First-principles data

Formula & System & Method & Remark & Contact hyperfine coupling to the Zn-67 nucleus [MHz] & ⁶⁷Zn hyperfine coupling A_xx (smallest-magnitude principal value) [MHz] & Principal ⁶⁷Zn HFCC (middle in magnitude) [MHz] & ⁶⁷Zn hyperfine tensor eigenvalue of greatest magnitude [MHz] \\
\hline
InGaZnO4 (amorphous, quench rate = 3 K/ps) & Zn atom (neighbours O at 1.92, 1.94, 2.01 and 2.07 Å; H at 1.83 Å; nearest metal Zn at 2.90 Å; 1.83 Å from the defect) at interstitial H (charge 0; as H on metal; nearest metals Zn at 1.8 Å, Ga at 2.2 Å, Zn at 2.4 Å, Zn at 2.6 Å and Ga at 2.7 Å) & LAK on r2SCAN geometries & a learned potential made the glass; the isotropic part lacks core polarization; this form is never the stable one in HSE06 & -47.3 & -31.9 & -49.0 & -60.9 \\